Simulation summary

W(NtBu)2(NMe2)2 adsorbed on hydroxylated monoclinic HfO2(-111), with 2.3 terminal OH, 2.3 bridging OH and 2.3 H2O per nm², coverage 0.57 per nm², intact by rev-vdW-DF2//r2SCAN+rVV10 (remark: not checked against measurements) → adsorption energy, negative when adsorption is favourable -0.79 eV